formula; system; functional; remark; gallium-71 quadrupolar coupling C_Q [MHz]
amorphous Ga-Zn-O with Ga:Zn = 5:1; Ga atom (bonded to 4 O at 1.83 to 1.92 Å), defect-free quenched configuration #1; LAK on r2SCAN geometries; "such values missed their lab check; a learned potential made the glass"; 19.3